{"compound": "isolated slab with 2 metal-atom layers built from bulk ferroelectric Pca21 HfO2 in the (010) orientation", "system": "polar axis c, with 2 × (O replaced by 2 F) on each face per 26 Å² cell", "method": "r²SCAN on r²SCAN+rVV10 geometries", "remark": "not checked against measurements", "E(parent bulk) − E(monoclinic P21/c bulk) [meV per cation]": 61.7}
{"compound": "gaseous Zr(C6H10NO)2(NEt2)2 (C6H10NO has SMILES CN=C(C)C=C(C)[O-])", "system": "from the crystal with space group C2/c, 2 formula units per primitive cell", "method": "r²SCAN on an unrelaxed geometry taken from a crystal", "energy of the S = 1 state relative to the S = 0 state [kJ/mol]": 270}